[r2SCAN+rVV10] tetragonal vanadium cobalt gallium antimonide (V2Co2GaSb) (No. 122): G-modulus = 81.9 GPa, Young's modulus = 213 GPa
[r2SCAN meta-GGA] hexagonal lanthanum cobalt boride (LaCo4B) (No. 191), ISPIN = 1: G-modulus = 67 GPa, Young's modulus = 177 GPa